Calculated properties

low quartz (silica) | BKS (force field) | energy relative to the P41212 phase: -56.81 meV per atom